Simulation summary

PBE0-D3(BJ)//ωB97X-D3(BJ) gives the gas-phase dissociative ionization e⁻ + TaCl4(OtBu) → TaCl3(OtBu)⁺ + Cl + 2 e⁻ (remark: not checked against measurements) a thermochemical threshold at 0 K of 10.08 eV.
rev-vdW-DF2 predicts that HMe-amd adsorbed on Al/Sc-terminated Al3Sc(111) (HMe-amd: N,N'-dimethylacetamidine) has a vibrational zero-point energy change accompanying adsorption of 0.03 eV, a q<sub>ads</sub> (Bader) of -1.46 e, a work function shift on adsorption at 1 adsorbate per 1.16 nm² of -0.88 eV and a highest harmonic vibrational frequency of the adsorbate of 3308 cm^-1.